Simulation summary

r2SCAN meta-GGA gives Sr2PtZn (R3m) a volume of 33.2 Å³ per atom.

r2SCAN meta-GGA gives SrLaAuSTe2 (Cmcm) (biaxial ε∥ = +1.6%, (001) plane) an energy relative to the unstrained cell of 4.005 meV/atom and a mean in-plane stress, positive in tension of 1.324 GPa.